Calculated properties

1. MnTiVSe2S2 (Cm, #8): HSE computed least direct gap 1.06 eV
2. Pb3SnTe4 (Pmn21, #31): r²SCAN+rVV10 mean electron effective mass 0.56 m_e